Calculated properties

r2SCAN+rVV10 run on hydrogen-passivated Ge(100)-2×1 surface with one hydrogen atom on each dimer atom, etch step (*Ge)2GeF2 + HF(g) → (*Ge)GeF3 + *GeH (HF breaking the Ge-Ge back bond; once the site has reacted with 1 HF), in-plane cell area of 1.28 nm² (remark: this method missed its lab check on barriers) finished: barrier height ΔE‡ above the adsorbed pre-reaction complex = 1.84 eV, transition-state energy relative to the separated reactants = 1.36 eV, Ea,rev = 1.48 eV
r2SCAN+rVV10 run on amorphous Al2O3 substrate (OH density 7.2/nm²) after the Ru(tmm)(CO)3 precursor chemisorbs on O-H* without ligand loss to give O-Ru(CO)3(tmm·H)*, reaction Ru(CO)3(tmm·H)* + H2 → Ru(CO)2(tmm·H)(H2)* + CO, supercell area of 1.11 nm² (remark: not checked against measurements; a higher saddle may lie on the way; a lower path may exist; one patch of a glass that a learned potential made; the ligand could probably leave far faster unaided; the precursor's own reaction is doubtful; the saddle covers only part of the step; the saddle may be that of another motion; the slab has a lower form) finished: barrier height measured from the adsorbed state = 1.52 eV, transition-state energy relative to the separated reactants = 1.40 eV
RPBE//r2SCAN+rVV10 run on fluorine-covered α-cristobalite SiO2(101) at 4.9 F atoms/nm², etch step (*O)3SiF + Cl(g) → (*O)2SiClF + *O• (Cl• breaking the Si-O back bond, from the Si side), in-plane cell area of 1.63 nm² (remark: r2SCAN+rVV10 missed its lab check on barriers; a lower path may exist; semilocal DFT tends to lower or remove radicals' barriers) finished: barrier height ΔE‡ above the adsorbed pre-reaction complex = 1.14 eV, Ea,rev = 0.13 eV, overall reaction barrier, taken as the greatest climb from any state to one after it = 1.28 eV
r2SCAN+rVV10 run on pristine TiN(100), reaction [C8H10N]* + Ru(EtCp)2 → EtCp* + [C8H10N]Ru(EtCp)* (Ru(EtCp)2 = bis(ethylcyclopentadienyl)ruthenium) at a full inhibitor layer of N,N-dimethylaniline (bound by PhNMe2 → C8H10N* + ½ H2; 2.2 per nm²), supercell area of 1.78 nm² (remark: not checked against measurements; from a constrained structure, not a true saddle; its electronic state is in doubt) finished: barrier height measured from the adsorbed state = 7.11 eV
rev-vdW-DF2//r2SCAN+rVV10 run on otherwise H-passivated Si(001)-2×1 surface, reaction Si2H5* + H* → SiH2* + SiH4(g) (elimination from an adsorbed fragment; the group's SiH3 leaves with the other site's H, and its Si atom bonds to that site) at the two atoms of one dimer (Si-Si2H5 and Si-H), surface supercell of 2.36 nm² (remark: not checked against measurements) finished: activation energy = 2.49 eV, reverse barrier from the adsorbed products = 1.42 eV
r2SCAN+rVV10 run on hydroxylated monoclinic ZrO2(-111) surface with a bridging OH density of 4.5 nm⁻², reaction O-H* + SiH(NMe2)3 → O-SiH(NMe2)2* + HNMe2 (first ligand exchange), surface supercell of 1.33 nm² (remark: this method missed its lab check on barriers; a more strongly bound state lies off this path) finished: ΔE‡ (from the adsorbed state) = 0.55 eV
r2SCAN+rVV10 run on bare amorphous HfO2 surface, etch step SOCl2(g) → Cl (on 1 Hf) + SOCl (on 1 Hf and 1 O) (SOCl2 breaking its S-Cl bond), cell area 1.19 nm² (remark: not checked against measurements; one patch of a glass that a learned potential made) finished: barrier height measured from the adsorbed state = 0.32 eV, transition-state energy relative to the separated reactants = -1.08 eV, reverse reaction barrier = 1.80 eV
rev-vdW-DF2//r2SCAN+rVV10 run on β-Si3N4(10-10) (NH2: 4.5 nm⁻², NH: 4.5 nm⁻²), etch step (*N)3Si(NH2) + HF(g) + HF(g) → (*N)2SiF(NH2) + *NH + HF(g) (HF breaking the Si-N back bond, with a second HF as the proton's relay), in-plane cell area of 1.32 nm² (remark: r2SCAN+rVV10 missed its lab check on barriers; a higher saddle may lie on the way; a lower adsorbed state, with the proton already passed, may exist; a lower path may exist; a proton is already shared or passed in the adsorbed state; the saddle covers only a later part of the step) finished: barrier height ΔE‡ above the adsorbed pre-reaction complex = 1.96 eV